Calculated properties

CaPdBi (F-43m, #216) | GGA-PBEsol | bulk modulus 64 GPa
Ta2W4Mo (Cm, #8) | GGA-PBEsol | bulk modulus 284 GPa
Hf8TeSeS2 (Imm2, #44) | PET-OMat-S (machine-learned potential) | bulk modulus 119 GPa
Hf4GaGeC2 (P-6m2) | GGA-PBEsol | bulk modulus 158 GPa
BaYCo4P4 (P4/mmm, #123) | r2SCAN meta-GGA | bulk modulus 118 GPa
Ti6Pb2O (P-3m1, #164) | GGA-PBEsol | bulk modulus 128 GPa
ZrTiSn (P-62m, #189) | MACE-MPA-0 (machine-learned potential) | bulk modulus 110 GPa
NbRh2Zn (I4/mmm) | GGA-PBEsol | bulk modulus 232 GPa
AgIn2PTe2 (I-4m2) | r2SCAN meta-GGA | bulk modulus 50 GPa
CdPbS2 (C2/m, #12) | GGA-PBEsol | bulk modulus 67 GPa
K2LiAgSe2 (P-4m2, #115) | vdW-DF2 | bulk modulus 26 GPa
HfPtPd2 (P4/mmm, #123) | GGA-PBEsol | bulk modulus 222 GPa
SrTaNO2 (Pmc2_1, #26) | MACE-MPA-0 (machine-learned potential) | bulk modulus 143 GPa
Pt5PdCo4Ni2 (Imm2, #44) | EAM (force field) | bulk modulus 224 GPa
HgZn3S3Se (R3m, #160) | Stillinger-Weber (force field) | bulk modulus 82 GPa
Cs2MgSnTe4 (I-42m, #121) | PET-MAD-S 1.6+D3(BJ) (machine-learned potential) | bulk modulus 18 GPa